First-principles data

crystal, symmetry, case, theory, remark, result
Ag1 B1 C4 N4, "P-43m, cubic", "P-for-N substitution (P_N), 1/16 substitution", DFT-r2SCAN, -, unit-cell edge length a 5.758 Å; avg. dopant–NN distance 1.538 Å; atomic volume change ΔΩ/Ω0 0.687 %
Ag1 B1 Se2, -, "Al-for-B substitution (Al_B) in a sheet, 1/8 substitution", DFT-PBEsol, -, EA 4.13 eV
Mn4 Ti3 V1, "P4/mmm, tetragonal", "neutral vanadium on the Mn site (8-fold site), 32-atom simulation cell", MS1, doubtful, D(E) averaged from about 0.4 eV below to about 0.4 eV above EF 0.820 states/eV per atom; spin polarization P close to the Fermi level -51.34 %; total magnetic moment per cell 8.93 μB; maximum local spin moment 1.959 μB
Be1 Mg1 P4 Si2, "I-4, tetragonal", -, DFT-PBEsol, -, bulk elastic modulus 86 GPa